Simulation summary

Task: estimate the EAM (force field) result for PtCu2Al2 (No. 12).
Answer: GH 38.38 GPa, VRH Young's modulus 104.3 GPa, isotropic Poisson ratio (VRH) 0.358, longitudinal wave speed cL in a polycrystal 4.381 km/s, shear sound speed (polycrystalline) 2.060 km/s and Debye temperature derived from elastic moduli 287.7 K

Q: What does SevenNet-l3i5 (machine-learned potential) give for InTaO2S2 (No. 65)?
A: The GH is 38.83 GPa, the VRH Young's modulus is 103.2 GPa, the isotropic Poisson ratio (VRH) is 0.329, the longitudinal wave speed cL in a polycrystal is 4.905 km/s, the shear sound speed (polycrystalline) is 2.475 km/s and the Debye temperature derived from elastic moduli is 320.6 K.

Q: What does EAM (force field) give for FeCo2Ni5 (No. 6)?
A: The GH is 72.51 GPa and the VRH Young's modulus is 190.6 GPa.

Q: What does SevenNet-0 (machine-learned potential) give for Rb2BiSbAl2O7 (No. 156)?
A: The GH is 16.15 GPa, the VRH Young's modulus is 42.62 GPa, the highest phonon frequency at q = 0 for the cell used in the calculation is 910.6 cm⁻¹, the energy relative to the composition-weighted average of Rb2Sb2Al2O7 and Rb2Bi2Al2O7 in their P-3m1 forms is -2.957 meV atom⁻¹, the isotropic Poisson ratio (VRH) is 0.319 and the longitudinal wave speed cL in a polycrystal is 3.706 km/s.

Q: What does GFN1-xTB (tight binding) give for ordered PbTe0.75Se0.25 (No. 221)?
A: The GH is 48.02 GPa, the VRH Young's modulus is 123.3 GPa, the energy relative to the composition-weighted average of PbSe and PbTe in their Fm-3m forms is 26.61 meV atom⁻¹, the isotropic Poisson ratio (VRH) is 0.284, the longitudinal wave speed cL in a polycrystal is 4.166 km/s and the shear sound speed (polycrystalline) is 2.288 km/s.

Task: estimate the PET-OMAD-S (machine-learned potential) result for Ta2NbGe6 (No. 21).
Answer: GH 105.4 GPa, VRH Young's modulus 257.6 GPa, isotropic Poisson ratio (VRH) 0.222, longitudinal wave speed cL in a polycrystal 5.332 km/s, shear sound speed (polycrystalline) 3.186 km/s and Debye temperature derived from elastic moduli 418.1 K

Q: What does GFN1-xTB (tight binding) give for GeSi5 (No. 12)?
A: The GH is 44.27 GPa, the VRH Young's modulus is 112.7 GPa, the isotropic Poisson ratio (VRH) is 0.273, the empirically estimated Vickers hardness is 6.684 GPa, the longitudinal wave speed cL in a polycrystal is 7.329 km/s and the shear sound speed (polycrystalline) is 4.096 km/s.

Task: estimate the SevenNet-0 (machine-learned potential) result for In4Ga3PAs6 (No. 160).
Answer: GH 21.33 GPa, VRH Young's modulus 55.92 GPa, C11 81.10 GPa, C12 35.78 GPa, C13 31.75 GPa and C33 82.81 GPa

Q: What does PET-MAD-S 1.6 (machine-learned potential) give for ordered Ga0.5Al0.5Sb (No. 8)?
A: The GH is 26.82 GPa and the VRH Young's modulus is 68.24 GPa.

Q: What does revPBE+D3 give for Na9SbP2 (No. 71)?
A: The GH is 12.31 GPa, the VRH Young's modulus is 30.53 GPa, the highest phonon frequency at q = 0 for the cell used in the calculation is 239.3 cm⁻¹, the isotropic Poisson ratio (VRH) is 0.240, the longitudinal wave speed cL in a polycrystal is 3.901 km/s and the shear sound speed (polycrystalline) is 2.282 km/s.

Task: estimate the PET-OMAD-S (machine-learned potential) result for ordered InSb0.75As0.25 (No. 215).
Answer: GH 20.68 GPa, VRH Young's modulus 53.52 GPa, energy relative to the composition-weighted average of InSb and InAs in their F-43m forms 11.65 meV atom⁻¹, isotropic Poisson ratio (VRH) 0.294, empirically estimated Vickers hardness 3.122 GPa and longitudinal wave speed cL in a polycrystal 3.535 km/s

Q: What does PET-MAD-S 1.6 (machine-learned potential) give for In2GaSb3 (No. 44)?
A: The GH is 23.22 GPa, the VRH Young's modulus is 59.22 GPa, the isotropic Poisson ratio (VRH) is 0.275, the empirically estimated Vickers hardness is 3.506 GPa, the longitudinal wave speed cL in a polycrystal is 3.657 km/s and the shear sound speed (polycrystalline) is 2.037 km/s.

Q: What does SevenNet-l3i5 (machine-learned potential) give for Mg2CdZn3O6 (No. 146)?
A: The GH is 36.91 GPa, the VRH Young's modulus is 100.0 GPa, the highest phonon frequency at q = 0 for the cell used in the calculation is 556.5 cm⁻¹, the energy relative to the composition-weighted average of MgZnO2 and CdZnO2 in their P3m1 forms is -3.943 meV atom⁻¹, the isotropic Poisson ratio (VRH) is 0.355 and the longitudinal wave speed cL in a polycrystal is 5.838 km/s.

Task: estimate the MACE-MPA-0+D3(BJ) (machine-learned potential) result for ordered CdIn1.5Ga0.5O4 (No. 166).
Answer: GH 44.81 GPa, VRH Young's modulus 121.1 GPa, highest phonon frequency at q = 0 for the cell used in the calculation 605.4 cm⁻¹ and energy relative to the composition-weighted average of CdIn2O4 and CdGa2O4 in their Fd-3m forms 14.24 meV atom⁻¹

Task: estimate the SevenNet-0 (machine-learned potential) result for MoGeO4 (No. 65) (remark: not the ground state; doubtful: it relaxed to a cell whose proportions differ from the given one's by over 8%).
Answer: GH 62.79 GPa, VRH Young's modulus 170.8 GPa, isotropic Poisson ratio (VRH) 0.360, longitudinal wave speed cL in a polycrystal 6.988 km/s, shear sound speed (polycrystalline) 3.267 km/s and Debye temperature derived from elastic moduli 493.2 K

Q: What does DFT (PBE) give for ordered CdS0.75Te0.25 (No. 25)?
A: The GH is 16.11 GPa, the VRH Young's modulus is 43.46 GPa, the isotropic Poisson ratio (VRH) is 0.349, the longitudinal wave speed cL in a polycrystal is 3.754 km/s, the shear sound speed (polycrystalline) is 1.807 km/s and the Debye temperature derived from elastic moduli is 198.4 K.